Within HSE06, monoclinic InVO4 (#12) is found to have a calculated bandgap energy of 4.68 eV. scheelite-type BaMoO4 was studied in r²SCANh, where its calculated bandgap energy equals 5.44 eV. In experiments on it, the optical gap is 4.5 eV (scheelite, powder, ball-milled 5 h at 500 rpm, crystallite size 24 nm, UV-Vis absorption).